Computed values

fergusonite LuNbO4 (space group C2/c), +2% biaxial strain in the (001) plane by HSE06+BSE (remark: doubtful) -> Eb (lowest direct exciton) 0.836 eV, lowest dipole-allowed exciton energy 4.880 eV, n at 589 nm including e–h interaction 2.217